Calculated properties

According to r2SCAN, the (110) surface of ZnBeTe2 (Pmn21) has a surface energy of 0.30 J/m².